Calculated properties

Formula	Case	Theory	Remark	Shortest nonbonded distance from adsorbate F to surface Ga [Å]	Largest change in F-F bond length on adsorption [Å]
F2 adsorbed on bare amorphous InGaZnO4	coverage 0.86 per nm², intact	r2SCAN+rVV10	one small patch, and a learned potential made the glass; at best metastable, as a reacted form is lower in r2SCAN+rVV10	2.54	0.016